Computed values

Within r²SCAN+rVV10 with HSE06 band edges, the In (101)/monolayer antimonene junction (remark: this method failed a lab check: a barrier's change between two contacts, against spectra) is found to have a Schottky barrier height for electrons of 0.571 eV and a Schottky barrier height for holes of 0.898 eV. Within r²SCAN+rVV10 with HSE06 band edges, Fm-3m TiN (100)/P63/m Si3N4 (10-10) (remark: this method failed a lab check: a barrier's change between two metals on one substrate) is found to have a Schottky barrier height for electrons of 3.30 eV and a Schottky barrier height for holes of 2.49 eV. Pm-3n Nb3Ge (111)/Fm-3m Na2S (111) was studied in r²SCAN+rVV10 with HSE06 band edges (remark: this method failed a lab check: a barrier's change between two metals on one substrate), where its Schottky barrier height for electrons equals 0.0731 eV and its Schottky barrier height for holes equals 3.51 eV. Within r²SCAN+rVV10 with HSE06 band edges, Fm-3m Ag(111) on P-3m1 Ba5Ta4O15(0001) (remark: this method failed a lab check: a barrier's change between two metals on one substrate) is found to have a Schottky barrier height for electrons of 0.874 eV and a Schottky barrier height for holes of 3.47 eV. Within r²SCAN+rVV10 with HSE06 band edges, Cu (111) on LiCl (110) is found to have a Schottky barrier height for electrons of 3.85 eV. Within r²SCAN+rVV10 with HSE06 band edges, Fm-3m Au(111) on R-3 SbI3(0001) (remark: this method failed a lab check: a barrier's change between two metals on one substrate) is found to have a Schottky barrier height for electrons of 0.605 eV and a Schottky barrier height for holes of 1.58 eV. Within r²SCAN+rVV10 with HSE06 band edges, the Ir (110)/monolayer WS2 junction (remark: this method failed a lab check: a barrier's change between two contacts, against spectra) is found to have a Schottky barrier height for electrons of 0.984 eV and a Schottky barrier height for holes of 1.08 eV. Fm-3m Ag (110)/Pnnm CaCl2 (110), fit 4 was studied in r²SCAN+rVV10 with HSE06 band edges (remark: this method failed a lab check: a barrier's change between two metals on one substrate), where its Schottky barrier height for electrons equals 2.33 eV and its Schottky barrier height for holes equals 4.72 eV. P6/mmm TiB2(10-11) on C2/c Ba2ZnO3(001) was studied in r²SCAN+rVV10 with HSE06 band edges (remark: this method failed a lab check: a barrier's change between two metals on one substrate), where its Schottky barrier height for electrons equals 1.37 eV and its Schottky barrier height for holes equals 3.10 eV. P63/mmc Ta2GaC(0001) on P4/nmm WO3(001) was studied in r²SCAN+rVV10 with HSE06 band edges (remark: this method failed a lab check: a barrier's change between two metals on one substrate), where its Schottky barrier height for electrons equals -1.03 eV and its Schottky barrier height for holes equals 2.69 eV. Pm-3m YZn (110)/Fm-3m HfO2 (110) was studied in r²SCAN+rVV10 with HSE06 band edges (remark: this method failed a lab check: a barrier's change between two metals on one substrate), where its Schottky barrier height for electrons equals 1.33 eV and its Schottky barrier height for holes equals 4.10 eV. amorphous Y0.7Mg0.3O1.35 on 4H-SiC was studied in r²SCAN with hybrid band edges (remark: a learned potential made the glass; this method failed a lab check: barrier for electrons), where its electron tunneling barrier equals -0.0890 eV. Fm-3m Au (111)/P63/mmc Na3As (0001) was studied in r²SCAN+rVV10 with HSE06 band edges (remark: this method failed a lab check: a barrier's change between two metals on one substrate), where its Schottky barrier height for electrons equals 0.338 eV and its Schottky barrier height for holes equals 0.378 eV. Within r²SCAN+rVV10 with HSE06 band edges, Fm-3m Pt (111)/R-3 ZnGeO3 (0001) (remark: this method failed a lab check: a barrier's change between two metals on one substrate) is found to have a Schottky barrier height for electrons of 1.74 eV and a Schottky barrier height for holes of 2.72 eV. Cu3Au (111) on KCl (001) was studied in r²SCAN+rVV10 with HSE06 band edges, where its Schottky barrier height for electrons equals 3.09 eV. Within r²SCAN+rVV10 with HSE06 band edges, I4/mmm HfH2(101) on I41/amd HfSiO4(100) (remark: this method failed a lab check: a barrier's change between two metals on one substrate) is found to have a Schottky barrier height for electrons of 2.03 eV and a Schottky barrier height for holes of 5.26 eV. Within r²SCAN+rVV10 with HSE06 band edges, Fm-3m Al(111) on Cmce FeSi2(110) (remark: this method failed a lab check: a barrier's change between two metals on one substrate) is found to have a Schottky barrier height for electrons of 0.965 eV and a Schottky barrier height for holes of 0.658 eV. I4/m Ti4O5 (001)/Pm-3m BaZrO3 (100) was studied in r²SCAN+rVV10 with HSE06 band edges (remark: this method failed a lab check: a barrier's change between two metals on one substrate), where its Schottky barrier height for electrons equals 0.707 eV and its Schottky barrier height for holes equals 3.97 eV. Mo3Si on CdSe(0001) was studied in r²SCAN with HSE06 band edges (remark: this method failed a lab check: a barrier's change between two contacts on one III–V crystal; this method failed a lab check: a barrier's change between two nitrides or other such compounds on Si or Ge), where its Schottky barrier height for electrons equals -0.313 eV and its Schottky barrier height for holes equals 1.73 eV. Within r²SCAN+rVV10 with HSE06 band edges, Pb (111) on quartz-structured GeO2 (0001) is found to have a Schottky barrier height for electrons of 0.218 eV. I4/m Ti5Se4 (100)/Fm-3m BaS (100) was studied in r²SCAN+rVV10 with HSE06 band edges (remark: this method failed a lab check: a barrier's change between two metals on one substrate), where its Schottky barrier height for electrons equals 0.401 eV and its Schottky barrier height for holes equals 2.66 eV. the Mg (0001)/monolayer MoS2 junction was studied in r²SCAN+rVV10 with HSE06 band edges (remark: this method failed a lab check: a barrier's change between two contacts, against spectra), where its Schottky barrier height for electrons equals 0.401 eV and its Schottky barrier height for holes equals 1.68 eV. P-31c Ti3O (0001)/Pm-3m CsBr (100) was studied in r²SCAN+rVV10 with HSE06 band edges (remark: this method failed a lab check: a barrier's change between two metals on one substrate), where its Schottky barrier height for electrons equals 1.32 eV and its Schottky barrier height for holes equals 4.25 eV. Within r²SCAN+rVV10 with HSE06 band edges, Fd-3m ZrW2 (100)/Pbcn Rh2O3 (100) (remark: this method failed a lab check: a barrier's change between two metals on one substrate) is found to have a Schottky barrier height for electrons of 0.932 eV and a Schottky barrier height for holes of 1.63 eV. Within r²SCAN with HSE06 band edges, NiGa on ZnS(001) (remark: this method failed a lab check: a barrier's change between two contacts on one III–V crystal; this method failed a lab check: a barrier's change between two nitrides or other such compounds on Si or Ge) is found to have a Schottky barrier height for electrons of 1.52 eV and a Schottky barrier height for holes of 1.84 eV. Within r²SCAN+rVV10 with HSE06 band edges, Fm-3m Co2FeSi (110)/Ia-3 Pr2O3 (110) (remark: this method failed a lab check: a barrier's change between two metals on one substrate; 4f levels left out) is found to have a Schottky barrier height for electrons of 2.10 eV and a Schottky barrier height for holes of 2.95 eV. P21212 Pd7Se4 (100)/P21/m HfS3 (001), fit 2 was studied in r²SCAN+rVV10 with HSE06 band edges (remark: this method failed a lab check: a barrier's change between two metals on one substrate), where its Schottky barrier height for electrons equals 0.243 eV and its Schottky barrier height for holes equals 1.70 eV. C2/m Ni3Sn4 (20-1)/Pnma SnS (100) was studied in r²SCAN+rVV10 with HSE06 band edges (remark: this method failed a lab check: a barrier's change between two metals on one substrate), where its Schottky barrier height for electrons equals 0.745 eV and its Schottky barrier height for holes equals 0.483 eV. Fm-3m TiN (100)/P42/mnm MgTa2O6 (100) was studied in r²SCAN+rVV10 with HSE06 band edges (remark: this method failed a lab check: a barrier's change between two metals on one substrate), where its Schottky barrier height for electrons equals 0.273 eV and its Schottky barrier height for holes equals 4.17 eV. Within r²SCAN+rVV10 with HSE06 band edges, the Cr (100)/monolayer MoSe2 junction (remark: this method failed a lab check: a barrier's change between two contacts, against spectra) is found to have a Schottky barrier height for electrons of 0.671 eV and a Schottky barrier height for holes of 1.13 eV. Within r²SCAN+rVV10 with HSE06 band edges, P63/mmc Tb(10-11) on Pnma GeS(100) (remark: this method failed a lab check: a barrier's change between two metals on one substrate; 4f levels left out) is found to have a Schottky barrier height for electrons of 0.567 eV and a Schottky barrier height for holes of 1.12 eV. Within r²SCAN+rVV10 with HSE06 band edges, P63/mcm Y5Si3 (10-10)/P63/mmc AgAlO2 (10-10) (remark: this method failed a lab check: a barrier's change between two metals on one substrate) is found to have a Schottky barrier height for electrons of 0.641 eV and a Schottky barrier height for holes of 2.24 eV.